Task: estimate the r2SCAN+rVV10 result for C<sub>12</sub>H<sub>12</sub>Eu<sub>2</sub>O<sub>16</sub> (No. 2).
Answer: Eu 5d electron count per atom (filled states) 1.1, occupied Eu 5d band center relative to the valence band maximum -3.74 eV, Eu 4f electron count per atom (filled states) 6.2, occupied Eu 4f band center relative to the valence band maximum -0.92 eV, H 1s electron count per atom (filled states) 0.5 and occupied H 1s band center relative to the valence band maximum -6.46 eV

Q: What does r2SCAN give for BaAg4 (Fmmm)?
A: The mass density is 7.57 g/cm^3.

Q: What does r2SCAN give for CaIn<sub>9</sub>Ni<sub>2</sub> (No. 191) (remark: metallic, and in good metals electrons carry most of the heat)?
A: The Pugh's ductility index (B/G) is 4.26, the longitudinal speed of sound is 3.29 km/s, the shear wave velocity is 1.39 km/s, the mean sound velocity v<sub>m</sub> is 1.57 km/s, the Debye temperature θ<sub>D</sub> is 164 K and the minimal lattice thermal conductivity (k<sub>min</sub>) is 0.41 W/(m K).

Task: estimate the r2SCAN+rVV10 result for Na2Pb3UTe6 (C2/m).
Answer: net magnetization 0.00 μB/atom

Task: estimate the r2SCAN result for Ge<sub>3</sub>La<sub>2</sub>Zn<sub>5</sub> (No. 72).
Answer: Im ε<sub>inter</sub> at ħω = 3 eV 19 and Im ε<sub>inter</sub> at ħω = 5 eV 7.5

Task: estimate the r2SCAN result for barium hydride nitride (No. 166).
Answer: pressure coefficient of the band gap dE_g/dP -68.6 meV/GPa, calculated dE_g/d ln V 2.40 eV, calculated volume deformation potential of the minimum direct band gap 1.39 eV and bulk modulus B 35.0 GPa

Task: estimate the r2SCAN shifted to the HSE06 gap result for K<sub>6</sub>MgO<sub>4</sub> (No. 186).
Answer: long-wavelength refractive index 1.69, electronic dielectric constant 2.84, refractive index at a wavelength of 589 nm 1.73, long-wavelength birefringence 0.002, Δn(589 nm) 0.002 and Abbe's number 20

Task: estimate the r2SCAN result for Au<sub>4</sub>CaLa (No. 119).
Answer: formation energy -0.77 eV/atom

Task: estimate the r2SCAN+U result for AlLi<sub>2</sub>O<sub>4</sub>V (No. 2).
Answer: avg. Bader vol. (Li) 2.9 Å^3, avg. Bader vol. (Al) 3.2 Å^3, avg. Bader vol. (V) 7.6 Å^3 and avg. Bader vol. (O) 12.9 Å^3

Task: estimate the r2SCAN result for Ag<sub>4</sub>F<sub>10</sub>Pa (No. 87).
Answer: magnitude of the spin contribution to the silver magnetic moment in the presence of SOC 0.16 μ_B and total spin magnetic moment with spin-orbit coupling 0.94 μB per formula unit

Q: What does r2SCAN give for MgO<sub>12</sub>Rh<sub>3</sub>Y<sub>4</sub> (No. 2)?
A: The zz component of the Mg electric-field-gradient tensor in its principal axis system is 0.58 ×10²¹ V/m², the Mg quadrupolar asymmetry parameter η<sub>Q</sub> is 0.25, the magnitude of the Mg quadrupole coupling constant is 2.81 MHz and the frequency of the uppermost Mg NQR line is 0.832 MHz.

Q: What does r2SCAN give for Nb2PtBe2 (P4/mbm)?
A: The 450 nm reflectance is 58 %, the 550 nm reflectance is 55 %, the 633 nm reflectance is 56 % and the 650 nm reflectance is 56 %.